* V6CoGe (space group Pm-3), (100) surface: DFT (r2SCAN) Ead (intact H2O, r2SCAN) -1.15 eV
* C15 HfFe2, (311) facet: DFT (r2SCAN) Ead (intact H2O, r2SCAN) -1.07 eV
* TiTaN (space group P4/nmm, tetragonal), (001) facet: DFT (r2SCAN) Ead (intact H2O, r2SCAN) -0.53 eV
* NiMn2N2 (space group I4/mmm, tetragonal), (110) facet: DFT (r2SCAN) Ead (intact H2O, r2SCAN) -0.56 eV
* Rh5Si3 (space group Pbam, orthorhombic), (041) facet: DFT (r2SCAN) Ead (intact H2O, r2SCAN) -0.65 eV
* Ag3Zn (space group Cmce), (201) surface: DFT (r2SCAN) Ead (intact H2O, r2SCAN) -0.29 eV
* MnRh4In3 (space group P4/mmm, tetragonal), (100) facet: DFT (r2SCAN) Ead (intact H2O, r2SCAN) -0.47 eV
* Cu6Au (space group R-3m, rhombohedral), (10-17) facet: DFT (r2SCAN) Ead (intact H2O, r2SCAN) -0.43 eV